Simulation summary

| Crystal | Case | Functional | Remark | Result |
|---|---|---|---|---|
| SiBr3N(CH3)2(ads) → SiBr2N(CH3)2(ads) + Br(ads) on tetragonal MoSi2(110) (Mo/Si termination) | - | harmonic transition-state theory on r2SCAN+rVV10//rev-vdW-DF2 | the same calculation in rev-vdW-DF2 missed its lab check on barriers; further bonds break past the saddle | log10 of the backward rate constant in s⁻¹ (300 °C, per site at unit coverages) 5.1; log10 of the reaction probability per collision from the gas (300 °C) 0.0 |
| reaction Ru(chd)(CO)3* + O* → Ru(cyclo[CH2CHCHCHCHCH])(CO)3* + OH* on Ru(10-11) | chd: 1,3-cyclohexadiene | harmonic transition-state theory on r2SCAN+rVV10//rev-vdW-DF2 | the same calculation in rev-vdW-DF2 missed its lab check on barriers; an adsorbate's ring lies on the surface, and has nearly left its metal; a lower path, on which other bonds change too, may exist | log10 of the backward rate constant in s⁻¹ (300 °C, per site at unit coverages) -3.0 |
| loss of one H atom from adsorbed CH3OH to the Mo(110) surface, leaving CH3O* and H*, at a chlorine precoverage of 8.9 atoms per nm² | in-plane cell area 1.12 nm² | harmonic transition-state theory on optB88-vdW//rev-vdW-DF2 | the same calculation in rev-vdW-DF2 missed its lab check on clean surfaces' barriers; the layer rearranges into a higher form than its reference, and a lower one may exist | log10 of the backward rate constant in s⁻¹ (300 °C, per site at unit coverages) 1.1 |
| the reaction Mo(NH2)(HI)I3* → Mo(NH2)I3* + HI* on Mo/N-terminated β-Mo2N(001) | - | harmonic transition-state theory on rev-vdW-DF2 | this method missed its lab check on barriers; the program warned about an electronic state; close to its periodic image, so may depend on the cell's size; only an estimate, as no saddle converged | log10 of the backward rate constant in s⁻¹ (300 °C, per site at unit coverages) 6.2 |
| dissociation of adsorbed Al(CH3)I into adsorbed Al(CH3) and I on Cu(111) | - | harmonic transition-state theory on r2SCAN+rVV10//rev-vdW-DF2 | the same calculation in rev-vdW-DF2 missed its lab check on barriers | log10 of the backward rate constant in s⁻¹ (300 °C, per site at unit coverages) 10.9 |
| dissociation of adsorbed AlHCl2 into adsorbed AlHCl and Cl on Co(0001) | - | harmonic transition-state theory on r2SCAN+rVV10//rev-vdW-DF2 | the same calculation in rev-vdW-DF2 missed its lab check on barriers; the saddle has no imaginary mode on a rigid slab | log10 of the backward rate constant in s⁻¹ (300 °C, per site at unit coverages) 11.1 |
| decomposition of SiH2Cl2* to SiHCl2* + H* over silicon-terminated TaSi2(10-12) with preadsorbed iodine (6.5 atoms/nm²) | in-plane cell area 1.53 nm² | harmonic transition-state theory on RPBE//rev-vdW-DF2 | the surface itself rearranges; the layer rearranges into a higher form than its reference, and a lower one may exist; an adsorbed state may be short-lived; the barrier may be too high, as the path starts above the reactants' lowest state; the search may have missed a lower arrangement of the layer | log10 of the backward rate constant in s⁻¹ (300 °C, per site at unit coverages) -5.9 |
| the reaction Ir(C2H4)2(Cp)* + O* → Ir(cyclo[CCHCHCHCH])(C2H4)2* + OH* on Ir(111) | - | harmonic transition-state theory on r2SCAN+rVV10//rev-vdW-DF2 | the same calculation in rev-vdW-DF2 missed its lab check on barriers; an adsorbate's ring lies on the surface, and has nearly left its metal; a lower path, on which other bonds change too, may exist | log10 of the backward rate constant in s⁻¹ (300 °C, per site at unit coverages) -15.9 |
| reaction SiH2Cl2* → SiH2Cl* + Cl* on Si-terminated MnP-type RhSi(011) (axes b < a < c) precovered with 4.4 CH2CHCH2 per nm² | in-plane cell area 1.58 nm² | harmonic transition-state theory on rev-vdW-DF2 | this method missed its lab check on clean surfaces' barriers; the layer rearranges into a higher form than its reference, and a lower one may exist; the barrier may be too high, as the path starts above the reactants' lowest state | log10 of the backward rate constant in s⁻¹ (300 °C, per site at unit coverages) -8.6 |
| reaction CN* → C* + N* on Al/Co-terminated CoAl(110) precovered with 4.4 N per nm² | in-plane cell area 0.91 nm² | harmonic transition-state theory on RPBE//rev-vdW-DF2 | the program warned about an electronic state; the layer rearranges into a higher form than its reference, and a lower one may exist; the surface itself rearranges | log10 of the backward rate constant in s⁻¹ (300 °C, per site at unit coverages) 5.4 |
| the reaction CO2* → CO* + O* on Rh(111) precovered with 9.9 O per nm² | 1.01 nm² cell | harmonic transition-state theory on optB88-vdW//rev-vdW-DF2 | the same calculation in rev-vdW-DF2 missed its lab check on clean surfaces' barriers; the layer rearranges into a higher form than its reference, and a lower one may exist; the search may have missed a lower arrangement of the layer | log10 of the backward rate constant in s⁻¹ (300 °C, per site at unit coverages) 3.2 |
| decomposition of Si3H8* to SiH3SiHSiH3* + H* over silicon-terminated Mo3Si(110) with preadsorbed fluorine (14.8 atoms/nm²) | in-plane cell area 1.35 nm² | harmonic transition-state theory on RPBE//rev-vdW-DF2 | the surface itself rearranges; the layer rearranges into a lower form than its reference; counts from the reactant's rearranged layer; may include a further rebuilding of the surface | log10 of the backward rate constant in s⁻¹ (300 °C, per site at unit coverages) 3.8 |